First-principles data

Calculations on a (11-20)-oriented surface of ordered Ge0.25Si0.75 (space group R3m) (7.8 Å film, hydrogen-capped) with BLYP yield an electron affinity of 3.08 eV.
With HSE06@PBE, we obtain for ordered Y2Hf0.5Zr0.5SiO7 (space group Cm) a computed band gap of 6.44 eV.
Calculations on a neutral Si-on-W antisite defect (next to 2 Ge and 8 Si) in ordered WGe0.75Si1.25 (space group Amm2) (24-atom cell) with DFT-LDA yield a density of states N(E) averaged over approximately EF ± 0.4 eV of 0.278 states/eV per atom.
Calculations on Tl2Te5 (space group I4/m) with MACE-MPA-0 (machine-learned potential) yield an E_f of -0.07 eV/atom.
Calculations on Ni3FeO4 (space group Pm-3m) with PET-OMat-S (machine-learned potential) (remark: not the ground state) yield a B0 of 186 GPa.
With HSE06@PBE, we obtain for a (10-10)-oriented surface of wurtzite MgTe (space group P6_3mc) (4.0 Å film) a computed band gap of 3.65 eV. In experiments on bulk MgTe (β, wurtzite, P63mc), the band gap is 3.49 eV (direct).
Calculations on a (11-20)-oriented surface of ordered W0.25Mo0.75N (space group P-6m2) (4.3 Å film) with GGA-PBEsol yield a mean nearest-neighbour (NN) spacing of 2.055 Å, a film thickness (nucleus to nucleus) of 2.695 Å and a shortest nearest-neighbor distance of 2.017 Å.
Calculations on Mo3TaS8 (space group P-6m2) with DFT-LDA yield a density of states N(E) averaged over approximately EF ± 0.4 eV of 0.174 states/eV per atom.
Calculations on P substituting for C in ZrTiC2 (space group R-3m) (25% P) with GGA-PBE yield a unit-cell parameter a of 3.284 Å, a cell length c of 16.59 Å, an average nearest-neighbor distance at the 6-coordinate dopant site of 2.588 Å and a relative change in mean atomic volume of 10.89 %.
Calculations on Cr3Si (space group Pm-3n) with GGA-PBE yield a density of states N(E) averaged over approximately EF ± 0.4 eV of 0.701 states/eV per atom.
With GGA-PBE, we obtain for a (11-20)-oriented surface of Ga3AsSb2 (space group P3m1) (6.4 Å film) an ionization potential (IP) of 4.73 eV.
With GGA-PBEsol, we obtain for a (0 1 0)-oriented surface of MoW2 (space group Cmmm) (9.5 Å film) a WF of 4.11 eV.
Calculations on B3 MgSe with rSCAN yield a computed band gap of 3.28 eV. In the lab, it shows a band gap of 4.05 eV (zinc blende, 300 K).
Calculations on CdPbSe2 (space group Pmn2_1) with GGA-PBEsol (remark: doubtful) yield an effective mass of electrons of 0.25 m0.
Calculations on the (001) surface of rutile TiO2 (space group P42/mnm) (7.4 Å film) with GGA-PBE yield a surface energy σ of 1.57 J m-2. Experimentally, TiO2 (rutile, P42/mnm) has a mean surface energy of 2.2 J/m² (calorimetry).
With r2SCAN meta-GGA, we obtain for a (1 0 0)-oriented surface of Ni2FeMn (space group I-4m2) (5.3 Å film) (remark: doubtful) a DOS spin polarization near EF of -50.32 %.
Calculations on ordered PbS0.2Se0.4Te0.4 (space group R3m) with PET-OMAD-S (machine-learned potential) yield a V/N of 29.8 Å3/atom.
Calculations on a (0 1 0)-oriented surface of ordered LiTa0.5Nb0.5O3 (space group Amm2) (13.1 Å film) with HSE06@PBE yield an ionization potential (IP) of 8.88 eV.
With DFT-LDA, we obtain for VZrAs2Cl2 (space group Pm) a density of states N(E) averaged over approximately EF ± 0.2 eV of 0.655 states/eV per atom, a DOS spin polarization near EF of 33.51 % and a maximum atom-resolved spin moment of 0.620 μB.
Calculations on ordered Ga0.5Al0.5As0.5Sb0.5 (space group R3m) with PBE+D3(BJ) yield a computed Eg^dir of 0.414 eV.
With optB88-vdW, we obtain for the (110) surface of diamond cubic Si (space group Fd-3m) (3.8 Å film, hydrogen-capped) an electron affinity of 3.10 eV.
Calculations on a (0 1 0)-oriented surface of Ta2O5 (space group Cmmm) (6.6 Å film) with AM05 yield an electron affinity of 3.56 eV. Measurements on Ta2O5 (phase not stated) find an electron affinity of 3.2 eV.
With r2SCAN meta-GGA, we obtain for a neutral vanadium vacancy in VNbC2 (space group R-3m) (28-atom cell, from the pure elements) (remark: doubtful: it includes the strain energy of another functional's geometry) an energy of formation of 4.70 eV.
With optB88-vdW, we obtain for a P atom occupying a C lattice site in Al2Zr4CN (space group P-3m1) (1 in 4) (remark: doubtful: it includes the strain energy of another functional's geometry) a substitution energy E_sub of 0.48 eV.